Simulation summary

| Compound | Space group | Case | Functional | Remark | Result |
|---|---|---|---|---|---|
| Y2MgZn3 | P-3m1 | (10-13) surface | r2SCAN | - | electron work function 3.61 eV |
| HgMg2Se5Zn2 | I-4m2 | - | HSE06 | - | computed E_gap 1.85 eV |
| Ag2BeGeO4 | I-4 | - | derived from AMSET without the carriers' screening of phonons (r2SCAN's bands fitted to HSE06's, with spin-orbit coupling), and from the phonons' Boltzmann equation (r2SCAN) | - | dimensionless figure of merit at 600 K, optimised over electron concentration, with the phonon thermal conductivity scaled from 300 K 0.142 |
| NaMgBO3 | C2/c | (111) surface | r2SCAN | - | γ_surf 1.01 J m⁻² |
| SrScPt | P4/nmm | - | r2SCAN, for the best-conducting or the mean polarisation | above a zero of ε1 at 1.16 eV that is too damped to count | Epl of the lowest plasmon mode (best-conducting or average polarization) 10.20 eV |
| yttrium orthoscandate (YScO3) | Pnma | - | r2SCAN, quasi-harmonic to first order | - | average linear CTE at 300 K (r2SCAN) 7.7 10⁻⁶/K; mean linear CTE (300–1000 K, r2SCAN) 9.0 10⁻⁶/K; Grüneisen γ (300 K, r²SCAN) 1.49; constant-volume thermal pressure coefficient at 300 K from the r2SCAN functional 3.96 MPa/K |
| Mg2O12Zr5 | P-1 | - | r2SCAN+rVV10 | - | ΔHf -3.59 eV atom⁻¹ |
| S4SiZn2 | I-42m | - | HSE06 | - | ΔHf -0.86 eV atom⁻¹ |
| Sc5Pt2Bi | I4/mcm | - | r2SCAN | - | modulus of elasticity in shear 17 GPa; Young modulus 46 GPa |
| WC-type hafnium monosulfide | - | - | r2SCAN+rVV10 | - | bulk modulus 164 GPa |
| MgNSc2 | P63/mmc | (0001) facet | r2SCAN | - | γ_surf 1.07 J m⁻² |
| CHf2P | P63/mmc | - | r2SCAN | - | degree of current spin polarization (negative when minority-spin dominated) 0.00 %; minimum plasma energy ħω_p over all directions 2.22 eV; largest principal plasma frequency 5.37 eV; electron mean free path–resistivity product λρ_0 13.8 10⁻¹⁶ Ω m²; resistivity–mean free path product along the most favorable axis 10.0 10⁻¹⁶ Ω m²; ρλ along the worst axis 61.0 10⁻¹⁶ Ω m² |